Q: What does DFT (LDA) give for HfZrC2 (space group P4/mmm) (-3% uniaxial strain along [100])?
A: The c lattice constant is 4.631 Å, the ρ<sub>calc</sub> is 10.11 g/cm³, the average nearest-neighbor distance is 2.283 Å, the minimum distance from Hf to its nearest neighbors is 2.283 Å, the distance from Hf to its farthest first-shell neighbor is 2.315 Å and the average transverse strain is 0.671 %.

Task: estimate the r2SCAN+rVV10 result for AlB3N4 (space group Imm2).
Answer: theoretical energy band gap 3.0 eV